DFT results

| Compound | Theory | E − E_start [eV] |
|---|---|---|
| HfO2: monoclinic HfO2 with 1 N and 1 Si added, and 1 O removed, in charge state +2, structure f9b45b | DFT-r2SCAN | -0.14 |